DFT results

crystal; symmetry; case; method; result
Ag2 S2 Sr1; #164; -; HSE06 hybrid DFT; calculated VBM–CBM gap 1.84 eV
P2 Sr1 Zn2; #139; -; r2SCAN meta-GGA; electron band mass 0.27 m0
K2CaI4; C2/m; -; r2SCAN meta-GGA; "ε∞ (isotropic average) 3.117; polarization-averaged long-wavelength refractive index 1.766"
Bi1 Ni6 V1; #123; (001) biaxial strain, ε = -3%; WC; calculated VBM–CBM gap 0.00 eV